Computed values

[r2SCAN+SOC] Sr-Ca-Pd-In compound SrCaPd4In2 in P-6m2: N(E) within ~0.4 eV of E_F = 0.442 states/eV per atom
[PBEsol] niobium sulfide (Nb2S) in P4/nmm, (100)-oriented surface, 6.7 Å film: N(E) within ~0.2 eV of E_F = 1.131 states/eV per atom